Calculated properties

## (101)-oriented alpha-cristobalite SiO2 with 4.9 Q3 Si-OH surface sites per nm², band of the O-H stretch of hydrogen-bonded OH bonded to Si (one mode per cell) at the reacting site after the step B-O-H* + HfCl4 → B-O-HfCl3* + HCl (earlier: BCl3 binds at O-H and loses Cl as HCl, then H2O replaces the grafted group's Cl with OH, releasing HCl (twice)), supercell cross-section 1.6 nm²
PBEsol results
remark: the product may have lower forms
mean internuclear distance r of the bonds taking part in the stretch: 1.005 Å

## Ge-N bond breaking by aqueous HCl etchant on surface-oxidized Ge nitride (surface cluster model GeF3-NH2), reactants plus 3 explicit H2O, preformed etchant complex conc. 1 M, associative mechanism
ωB97M-V/SMD//B3LYP-D4 results
remark: this method missed its lab check
largest free energy barrier at 25 °C measured from the reactants or any preceding minimum: 85.8 kJ mol⁻¹
log10 of the reaction rate per bond in 1/s from the Eyring equation at 25 °C with the preassociated etchant complex at 1 M: -2.2